At the SOGGA level, InAgGeO₄ (I-4) shows a m_e* of 0.26 m0.
At the r2SCAN+D3(BJ) level, a two-dimensional (2D) nanosheet of As₂OS₂ (P1) (2-layer-thick film) shows a m_e* of 1.42 m0.
At the SOGGA level, ZnGeN2 (I-42d) shows a m_e* of 0.17 m0.
According to LDA, BeCs₄AsP (R3m) has a m_e* of 0.31 m0.
At the r2SCAN level, ZnHg₂Cd₂Te₅ (I-4m2) shows a m_e* of 0.04 m0.
At the r2SCAN level, SnScLaSrO₆ (R3) (remark: doubtful) shows a m_e* of 1.43 m0.
At the PBEsol level, Ta₂Mg₂O₇ (P-1) shows a m_e* of 1.44 m0.
According to rVV10, a two-dimensional (2D) nanosheet of Cr₂MnO₈ (P-3) (1L) has a m_e* of 1.60 m0.
At the HSE06 level, Ca₂PbSrBa₄Se₆S₂ (P1) shows a m_e* of 0.44 m0.
According to N12-SX, Zn₂Be₂MgS₅ (R3m) has a m_e* of 0.44 m0.
At the r2SCAN level, SnPb₂SSe₂ (Imm2) (remark: doubtful: the gap is so narrow that the bands may be inverted) shows a m_e* of 0.11 m0.
At the PBEsol level, Sc2SiGeO7 (P21) shows a m_e* of 2.64 m0.
According to rVV10, SbSeS (Cm) has a m_e* of 0.29 m0.
At the PBEsol level, Al2BP2As (I-4m2) shows a m_e* of 0.31 m0.
At the vdW-DF level, ZnMgSiO₄ (P2/m) shows a m_e* of 0.36 m0.
At the HSEsol level, ZnHgMgTe₃ (Cm) shows a m_e* of 0.11 m0.
At the r2SCAN level, Ga₅AlSi₆P₆ (Cm) (remark: doubtful) shows a m_e* of 0.34 m0.
According to HLE17, Cd₆K₃Rb₃AsP₅ (P31m) has a m_e* of 0.08 m0.
At the MVS level, AlCsSe₂ (C2/c) (remark: doubtful) shows a m_e* of 0.32 m0.
According to HLE16, BaSr3Sb2O (I4mm) has a m_e* of 0.34 m0.
According to r2SCAN, In₂SrBa₂AsP₃ (Cm) has a m_e* of 0.31 m0.
According to HSE06, MoLaN₃ (P2₁/m) has a m_e* of 0.93 m0.
At the LDA level, W2Mo3S9Se (Cm) (remark: doubtful) shows a m_e* of 0.65 m0.
According to r2SCAN+D3(BJ), YZnPS (R-3m) has a m_e* of 0.38 m0.